hybrid DFT (HSE06) predicts that the neutral Ca_{i} defect in CaAg4P2 (Cmmm, orthorhombic) (35-atom cell, chemical potentials of the pure elements) (remark: doubtful: it includes the strain energy of another functional's geometry) has a formation enthalpy of 3.37 eV.

DFT (r2SCAN) predicts that the neutral Sb_{P} defect (site 2 of 7) in ordered InP0.875Sb0.125 (R3m, rhombohedral) (48-atom cell, chemical potentials of the pure elements) has a formation enthalpy of 0.54 eV.

MACE-MPA-0+D3(BJ) (machine-learned potential) gives the neutral V_{As} defect (next to 3 W) in ordered W0.5Mo0.5AsBr (P3m1, trigonal) (24-atom cell, chemical potentials of the pure elements) a formation enthalpy of 1.20 eV.

DFT (r2SCAN) predicts that the neutral Sn_{Cu} defect in Ni6AuCu2Sn3 (I4/mmm, tetragonal) (24-atom cell, chemical potentials of the pure elements) has a formation enthalpy of 0.92 eV.

rSCAN predicts that the neutral Cr_{Co} defect in Cr2Co (I4/mmm, tetragonal) (supercell of 27 atoms, under cobalt-rich conditions) (remark: doubtful: it includes the strain energy of another functional's geometry) has a formation enthalpy of 0.54 eV.

hybrid DFT (HSE06) predicts that the neutral In_{i} defect in In5AlN5As (P3m1, trigonal) (36-atom cell, chemical potentials of the pure elements) (remark: doubtful: it includes the strain energy of another functional's geometry) has a formation enthalpy of 1.20 eV.

PET-OMat-S (machine-learned potential) gives the neutral V_{Zn} defect (site 3 of 3) in Sr2AuZn4Sn3 (P-4m2, tetragonal) (30-atom cell, chemical potentials of the pure elements) a formation enthalpy of 0.35 eV.

MS-PBEl gives the neutral V_{Mg} defect in MgRh2Al (Fm-3m, cubic) (32-atom cell, chemical potentials of the pure elements) (remark: doubtful: it includes the strain energy of another functional's geometry) a formation enthalpy of 3.03 eV.